Computed values

| crystal | symmetry | theory | shear modulus [GPa] | Young's modulus (Y) [GPa] | Poisson ratio (ν) | calculated density [g/cm^3] | incompressibility K [GPa] | universal elastic anisotropy index | observed |
|---|---|---|---|---|---|---|---|---|---|
| DyFeC2 | Amm2, no. 38 | r2SCAN meta-GGA | 96.6 | 240 | 0.24 | 8.16 | 145 | 0.47 | - |
| SrHfZr2N4 | R3m, no. 160 | r2SCAN meta-GGA | 143 | 350 | 0.22 | 8.00 | 208 | 0.07 | - |
| Ba4Zn3In | I4/mmm, no. 139 | r2SCAN meta-GGA | 15.5 | 38.1 | 0.23 | 5.05 | 23.1 | 0.22 | - |
| SrZn2P2 | P-3m1, no. 164 | r2SCAN meta-GGA | 47.0 | 115 | 0.23 | 4.55 | 70.1 | 0.29 | - |
| Sn3Se4 | C2/m, no. 12 | r2SCAN+rVV10 | 13.7 | 37.4 | 0.37 | 5.80 | 46.1 | 2.0 | - |
| Ta2Mo3 | I4/mmm | r2SCAN meta-GGA | 100 | 265 | 0.32 | 13.1 | 248 | 0.43 | - |
| Sr8Cu3In4N5 | Immm, no. 71 | r2SCAN meta-GGA | 29.3 | 74.4 | 0.27 | 5.26 | 53.6 | 0.08 | density 5.26 g/cm³ (orthorhombic, single crystal, calculated from X-ray cell) |
| YCr2Si2 | I4/mmm | r2SCAN meta-GGA | 70.6 | 172 | 0.22 | 4.88 | 100 | 0.46 | - |
| Au2BiTe | R-3m | r2SCAN+rVV10 | 18.5 | 51.9 | 0.40 | 12.4 | 89.2 | 13 | - |
| Ca8MgN4 | I4/m, no. 87 | r2SCAN meta-GGA | 23.8 | 61.6 | 0.29 | 2.30 | 49.0 | 2.0 | - |
| TiMn6Al6 | Imm2, no. 44 | r2SCAN meta-GGA | 79.3 | 186 | 0.18 | 4.70 | 95.6 | 0.19 | - |
| FeZn6 | Fm-3m, no. 225 | r2SCAN meta-GGA | 42.9 | 112 | 0.30 | 7.33 | 95.2 | 1.4 | - |